## ZrGe2 in Cmcm, orthorhombic, structure optimized with r2SCAN, axes chosen so that b > a > c
PBEsol results
ballistic conductance per area (across the (111) plane): 0.336 ×10¹⁵ S/m²

## CoIn3 in P42/mnm, r2SCAN structure
PBEsol results
ballistic conductance per area (across the (001) plane): 0.206 ×10¹⁵ S/m²
ballistic conductance per area (across the (100) plane): 0.176 ×10¹⁵ S/m²
ballistic conductance per area (across the (110) plane): 0.167 ×10¹⁵ S/m²
ballistic conductance per area (across the (101) plane): 0.184 ×10¹⁵ S/m²
ballistic conductance per area (across the (111) plane): 0.181 ×10¹⁵ S/m²

## Au3Y in Pmmn, orthorhombic, geometry optimized at the r²SCAN level, axis convention a < c < b
r²SCAN with spin–orbit coupling results
ballistic conductance per area (across the (111) plane): 0.445 ×10¹⁵ S/m²

## Zn12Lu in I4/mmm, tetragonal, DFT-r2SCAN optimised crystal structure
LAK results
ballistic conductance per area (across the (001) plane): 0.599 ×10¹⁵ S/m²
ballistic conductance per area (across the (100) plane): 0.382 ×10¹⁵ S/m²
ballistic conductance per area (across the (110) plane): 0.403 ×10¹⁵ S/m²
ballistic conductance per area (across the (101) plane): 0.555 ×10¹⁵ S/m²
ballistic conductance per area (across the (111) plane): 0.527 ×10¹⁵ S/m²

## AlZr5Sb3 in P6_3/mcm, hexagonal, DFT-r2SCAN optimised crystal structure
LAK results
ballistic conductance per area (across the (0001) plane): 0.239 ×10¹⁵ S/m²
ballistic conductance per area (across the (10-10) plane): 0.229 ×10¹⁵ S/m²
ballistic conductance per area (across the (11-20) plane): 0.227 ×10¹⁵ S/m²
ballistic conductance per area (across the (10-11) plane): 0.242 ×10¹⁵ S/m²

## L10 ZnNi, DFT-r2SCAN optimised crystal structure
r2SCAN results
ballistic conductance per area (across the (001) plane): 1.05 ×10¹⁵ S/m²
ballistic conductance per area (across the (100) plane): 0.682 ×10¹⁵ S/m²
ballistic conductance per area (across the (110) plane): 0.592 ×10¹⁵ S/m²
ballistic conductance per area (across the (101) plane): 0.781 ×10¹⁵ S/m²
ballistic conductance per area (across the (111) plane): 0.731 ×10¹⁵ S/m²

## half-Heusler ZnNiSb, DFT-r2SCAN optimised crystal structure
r²SCAN with spin–orbit coupling results
ballistic conductance per area (across the (001) plane): 0.738 ×10¹⁵ S/m²
ballistic conductance per area (across the (110) plane): 0.731 ×10¹⁵ S/m²
ballistic conductance per area (across the (111) plane): 0.775 ×10¹⁵ S/m²

## IrNb in P4/mmm, tetragonal
r2SCAN results
remark: not checked against measurements; the lattice has imaginary phonons at 295 K in one or more functionals
ballistic conductance per area (across the (001) plane): 1.12 ×10¹⁵ S/m²
ballistic conductance per area (across the (100) plane): 1.19 ×10¹⁵ S/m²
ballistic conductance per area (across the (110) plane): 1.32 ×10¹⁵ S/m²
ballistic conductance per area (across the (101) plane): 1.28 ×10¹⁵ S/m²
ballistic conductance per area (across the (111) plane): 1.33 ×10¹⁵ S/m²
ballistic conductance per area (mean over all planes): 1.27 ×10¹⁵ S/m²